Simulation summary

| compound | space group | theory | imaginary dielectric function ε2 (interband only) at 3 eV | imaginary dielectric function ε2 (interband only) at 5 eV |
|---|---|---|---|---|
| MnNiRuSn | F-43m | r2SCAN meta-GGA | 12 | 7.5 |